Computed values

Q: What does r2SCAN meta-GGA give for Nb<sub>3</sub>Ca<sub>2</sub>SrO<sub>9</sub> (No. 164)?
A: The ρ<sub>calc</sub> is 5.062 g/cm³, the average nearest-neighbor distance is 2.155 Å, the cell length a is 5.672 Å, the cell parameter along the c axis is 6.953 Å, the average distance from Sr to its 12 nearest neighbors is 2.849 Å and the average distance from Ca to its 12 nearest neighbors is 2.832 Å.

Task: estimate the r2SCAN meta-GGA result for palladium replacing rhodium (Pd<sub>Rh</sub>) in RhIr<sub>2</sub> (No. 71) (sublattice concentration 1/9).
Answer: density of states within about 0.4 eV of the Fermi energy 1.023 states/eV per atom

Task: estimate the DFT (PBEsol) result for IrB (No. 62).
Answer: cell length a 5.750 Å, b-axis lattice constant 3.825 Å, cell parameter along the c axis 4.036 Å, ρ<sub>calc</sub> 15.20 g/cm³, average nearest-neighbor distance 2.096 Å and minimum distance between any two atoms 2.096 Å

Task: estimate the r2SCAN meta-GGA result for the (11-20) Zn<sub>4</sub>AuHf surface (No. 191) (film thickness 6.4 Å).
Answer: surface energy σ 1.37 J m-2

Task: estimate the DFT (PBEsol) result for the (110) GaFe<sub>2</sub>Ti<sub>3</sub> surface (No. 123) (film thickness 8.2 Å).
Answer: surface energy σ 2.16 J m-2

Task: estimate the r2SCAN meta-GGA result for nitrogen replacing oxygen (N<sub>O</sub>) (2-fold site) in FeCsS<sub>2</sub>O<sub>8</sub> (No. 147) (12.5% N doping) (remark: not the ground state).
Answer: total spin magnetic moment of the cell 4 μB and largest atomic spin magnetic moment 3.566 μB

Task: estimate the GFN1-xTB (tight binding) result for Ge5C3 (I-42m).
Answer: effective mass of electrons 0.14 m_0

Q: What does HSE06 hybrid DFT give for the (100) InAg<sub>8</sub>Au<sub>2</sub> surface (No. 12) (film thickness 14.2 Å)?
A: The density of states within about 0.2 eV of the Fermi energy is 0.225 states/eV per atom.

Task: estimate the DFT (PBEsol) result for the (001) surface of Mn5Fe2 (C2/c) (9.4 Å film) (remark: doubtful).
Answer: average nearest-neighbor distance 2.356 Å, film thickness (nucleus to nucleus) 8.808 Å and minimum distance between any two atoms 2.330 Å

Q: What does DFT (PBEsol) give for the (001) Al<sub>5</sub>Ru<sub>6</sub>P surface (No. 71) (film thickness 18.8 Å)?
A: The theoretical E<sub>gap</sub> is 0.00 eV.

Task: estimate the MACE-MPA-0 (machine-learned potential) result for IrMgGe (No. 129) (remark: without LO-TO splitting).
Answer: ω<sub>max</sub>(Γ) 290 cm⁻¹

Q: What does DFT (PBEsol) give for the (0001) GaAg<sub>3</sub>Au<sub>3</sub> surface (No. 176) (film thickness 11.8 Å)?
A: The average nearest-neighbor distance is 2.798 Å, the film thickness (nucleus to nucleus) is 9.554 Å and the minimum distance between any two atoms is 2.783 Å.

Task: estimate the r2SCAN meta-GGA result for Cs3RbIr2Cl2Br10 (Pmm2).
Answer: magnetization M 0.11 μB per atom

Task: estimate the MACE-MPA-0 (machine-learned potential) result for a neutral Ge-on-P antisite in IrGeP (Pmn21) (24-atom cell, from the pure elements).
Answer: formation energy E<sub>f</sub> 0.72 eV

Q: What does HSE06 hybrid DFT give for Fe substituting for Pd in PtPd6Ag (Fm-3m) (1 in 24) (remark: doubtful: the cells may be in different spin or electronic states, so their differences needn't come from the stated change)?
A: The substitution energy E<sub>sub</sub> is -2.50 eV.

Q: What does PBEsol+DMFT give for CrMn2Ni5 (I4/mmm)?
A: The theoretical E<sub>gap</sub> is 0.00 eV.

Q: What does MACE-MPA-0 (machine-learned potential) give for Ni<sub>4</sub>Ru<sub>3</sub>CoSi<sub>4</sub> (No. 6)?
A: The volume is 11.7 Å³/atom.

Q: What does PET-OMAD-S (machine-learned potential) give for Ru<sub>2</sub>HfSi<sub>2</sub> (No. 139)?
A: The bulk elastic modulus is 194 GPa.

Task: estimate the rev-vdW-DF2 result for Ge<sub>6</sub>TeS<sub>5</sub> (No. 8).
Answer: E<sub>form</sub> -0.37 eV atom⁻¹

Task: estimate the HSE06 hybrid DFT result for vanadium replacing titanium in TiS (No. 194) (sublattice concentration 1/18).
Answer: density of states within about 0.4 eV of the Fermi energy 0.392 states/eV per atom

Task: estimate the rev-vdW-DF2 result for bromine replacing selenium (Br<sub>Se</sub>) (site 1 of 5) in ZrHf<sub>3</sub>S<sub>3</sub>Se<sub>5</sub> (No. 1) (sublattice concentration 1/10).
Answer: substitution energy E<sub>sub</sub> -0.37 eV

Q: What does DFT (PBEsol) give for tin replacing iron (Sn<sub>Fe</sub>) in epsilon-FeSi (No. 198) (3.12% Sn doping)?
A: The total spin magnetic moment of the cell is 2 μB and the largest atomic spin magnetic moment is 0.199 μB.

Task: estimate the r2SCAN+rVV10 result for beryllium replacing sulfur (Be<sub>S</sub>) (site 3 of 3) in TiS<sub>3</sub> (No. 11) (sublattice concentration 1/24).
Answer: cell length a 4.944 Å, b-axis lattice constant 3.378 Å, cell parameter along the c axis 8.724 Å, average distance from the dopant site to its 4 nearest neighbors 2.172 Å and relative change in volume per atom -2.810 %

Task: estimate the r2SCAN+SOC result for the (001) surface of Y3Cu2Zn4 (C2/m) (22.7 Å film) (remark: doubtful: it includes the strain energy of another functional's geometry).
Answer: surface energy σ 1.10 J m-2

Task: estimate the HSE06 hybrid DFT result for Sn<sub>6</sub>B<sub>3</sub>O<sub>9</sub>BrCl<sub>2</sub> (No. 146).
Answer: theoretical E<sub>gap</sub> 3.60 eV

Q: What does r2SCAN+D3(BJ)-ATM+SOC give for the neutral hydrogen interstitial (H<sub>i</sub>) in Ge<sub>3</sub>C<sub>2</sub> (No. 44) (30-site supercell, μ_Ge at the Ge-rich limit) (remark: doubtful: it includes the strain energy of another functional's geometry)?
A: The formation energy E<sub>f</sub> is 1.43 eV.

Task: estimate the PET-OMAD-S (machine-learned potential) result for ZrIr4Sn6 (I-42m) (remark: without LO-TO splitting).
Answer: ω<sub>max</sub>(Γ) 265 cm⁻¹

Task: estimate the HSE06 hybrid DFT result for arsenic replacing antimony (As<sub>Sb</sub>) in Ga<sub>3</sub>Ti<sub>7</sub>Hf<sub>3</sub>Sb<sub>3</sub> (No. 189) (sublattice concentration 1/6).
Answer: density of states within about 0.4 eV of the Fermi energy 0.444 states/eV per atom

Task: estimate the SevenNet-l3i5 (machine-learned potential) result for vanadium replacing phosphorus (site 1 of 5) in BeP<sub>2</sub> (No. 15) (sublattice concentration 1/16).
Answer: substitution energy E<sub>sub</sub> 2.50 eV

Q: What does HSE06 hybrid DFT give for the (11-20) Al<sub>2</sub>In<sub>3</sub>N<sub>2</sub>P<sub>3</sub> surface (No. 160) (film thickness 7.6 Å) (remark: doubtful: the run may have ended in a false, metastable or unconverged electronic or spin state)?
A: The EA is 4.23 eV.

Task: estimate the r2SCAN+D3(BJ)-ATM result for La5Si3O (Fmmm).
Answer: density of states within about 0.4 eV of the Fermi energy 0.778 states/eV per atom

Q: What does BLYP give for the neutral carbon interstitial (C<sub>i</sub>) in AlPt<sub>9</sub>Ta<sub>2</sub> (No. 123) (relative to the pure elements, supercell of 24 atoms) (remark: doubtful: it includes the strain energy of another functional's geometry)?
A: The formation energy E<sub>f</sub> is 3.16 eV.